RbTl4Cl5 (rubidium thallium chloride) in Immm, No. 71
functional: r2SCAN+rVV10 shifted to the HSE06 gap
long-wavelength refractive index: 1.98
ion-clamped dielectric constant: 3.91
refractive index at a wavelength of 589 nm: 2.05
birefringence Δn at long wavelengths: 0.013
optical birefringence at 589 nm: 0.018
reciprocal dispersive power: 17

intermetallic Ca5Au2Ga2 in Cmce, No. 64
functional: r²SCAN
density of states at the Fermi level with spin-orbit coupling: 0.66 per eV per atom

intermetallic ZrFe3 in P63/mmc, No. 194
functional: r²SCAN
average volume of zirconium atoms by Bader partitioning: 14.5 Å^3
average volume of iron atoms by Bader partitioning: 14.2 Å^3

Na2CeYSe4 (sodium cerium yttrium selenide) in P2/m, No. 10
functional: r2SCAN+rVV10
mean atomic volume: 26 A^3/atom

K4Sm3NpS8 (potassium samarium neptunium sulfide) in R-3m, No. 166
functional: r2SCAN+rVV10
m_e*: 0.56 m_0

CsLiZn2Cl6 (cesium lithium zinc chloride) in C2/c, No. 15
functional: r2SCAN+rVV10
E_f: -1.7 eV per atom

Fe4Nb2O9 (iron niobium oxide) in Cc, No. 9
functional: r2SCAN+U
ΔE_hull: 0.0 meV per atom
crystal density: 5.44 g/cc

KBaPSe4 in Pnma, No. 62
functional: HSE
theoretical band gap E_g: 2.0 eV

Sr2P7Br in P213, No. 198
functional: HSE
theoretical band gap E_g: 2.8 eV

RbCeCdS3 (rubidium cerium cadmium sulfide) in Cmcm, No. 63
functional: r2SCAN+rVV10
theoretical band gap E_g: 1.1 eV

SrNi2B2 (strontium nickel boride) in Cmcm, No. 63
functional: r²SCAN
Re ε_r at 633 nm wavelength: 14
imaginary part of the relative permittivity at 633 nm: 9.1

Tl3LaY2Se6 (thallium lanthanum yttrium selenide) in C2/m, No. 12
functional: r2SCAN+rVV10 shifted to the HSE06 gap
theoretical absorption edge offset above E_g: 0.96 eV
direct absorption onset at α = 10 μm⁻¹: 3.43 eV
direct absorption coefficient at 589 nm: 0.00 per μm
ideal solar conversion efficiency of a 0.5 micron thick PV cell without phonon-assisted absorption: 5.0 %

CaPtAuGe2 in P4/nmm
functional: r²SCAN
B_0: 105 GPa

intermetallic CaY5Zn6 in Cmmm, No. 65
functional: r²SCAN
mean atomic volume: 23 A^3/atom

Cs3Pu3SbSe8 in R-3m, No. 166
functional: r2SCAN+rVV10
average Bader charge of Cs: 0.79 e
average Bader charge of Pu: 1.79 e
average Bader charge of Sb: 1.07 e
average Bader charge of Se: -1.10 e

Tl4Si5O12 in C2/c, No. 15
functional: HSE
theoretical smallest direct band-gap energy E_g,dir: 4.16 eV
theoretical band gap in the presence of spin-orbit coupling: 4.01 eV
theoretical min. direct gap (incl. SOC): 4.03 eV